Within HSE06 hybrid DFT, a neutral Ti vacancy (site 6 of 7) in Ti7VC2N6 (P1) (32-atom cell) is found to have a near-Fermi-level density of states (DOS, window half-width ≈ 0.4 eV) of 0.286 states/eV per atom.